DFT results

Compound; Space group; Method; Result
YCuAu; Cmcm; r2SCAN; "elastic constant (C44) 30.5 GPa; elastic constant (C55) 54.5 GPa; elastic constant (C66) 20.7 GPa"
LaAgMgTe3; P21/m; r2SCAN+rVV10; "elastic constant (C11) 54.5 GPa; elastic constant (C12) 26.6 GPa; elastic constant (C13) 34.3 GPa; elastic constant (C22) 94.1 GPa; elastic constant (C23) 37.7 GPa; elastic constant (C33) 78.3 GPa"
Y3SiSe2; Immm; r2SCAN; "elastic constant (C44) 38.9 GPa; elastic constant (C55) 74.4 GPa; elastic constant (C66) 39.8 GPa"
LaP7; P2_1/c; r2SCAN; elastic constant (C46) -3.1 GPa
CePtSn; P-62m; r2SCAN; "elastic constant (C11) 162 GPa; elastic constant (C12) 59.6 GPa; elastic constant (C13) 79.4 GPa; elastic constant (C33) 165 GPa; elastic constant (C44) 53.6 GPa"
SrCa2Pt9; R-3m; r2SCAN; "elastic constant (C11) 254 GPa; elastic constant (C12) 114 GPa; elastic constant (C13) 107 GPa; elastic constant (C33) 289 GPa; elastic constant (C44) 59.1 GPa; elastic constant (C14) 16.2 GPa"
ordered Mn2Ga0.5Al2.5; C2/m; r2SCAN; "elastic constant (C11) 205 GPa; elastic constant (C12) 34.3 GPa; elastic constant (C13) 42.5 GPa; elastic constant (C22) 170 GPa; elastic constant (C23) 55.0 GPa; elastic constant (C33) 195 GPa"
HfZr2Ni4As4; Pm; r2SCAN; "elastic constant (C11) 219 GPa; elastic constant (C12) 96.2 GPa; elastic constant (C13) 99.3 GPa; elastic constant (C22) 232 GPa; elastic constant (C23) 112 GPa; elastic constant (C33) 253 GPa"
Y2Ni2Pd; Immm; r2SCAN; "elastic constant (C44) 15.4 GPa; elastic constant (C55) 30.0 GPa; elastic constant (C66) 46.4 GPa"
ordered Zr0.5Ti0.5Cu; Fm-3m; r2SCAN; "elastic constant (C11) 166 GPa; elastic constant (C12) 111 GPa; elastic constant (C44) 43.8 GPa"
CaLaCoNbO6; Pc; r2SCAN+U; "elastic constant (C11) 255 GPa; elastic constant (C12) 115 GPa; elastic constant (C13) 119 GPa; elastic constant (C22) 234 GPa; elastic constant (C23) 117 GPa; elastic constant (C33) 238 GPa"
La2YPd2AgIn3; Amm2; r2SCAN; "elastic constant (C11) 92.2 GPa; elastic constant (C12) 69.6 GPa; elastic constant (C13) 76.4 GPa; elastic constant (C22) 117 GPa; elastic constant (C23) 49.8 GPa; elastic constant (C33) 109 GPa"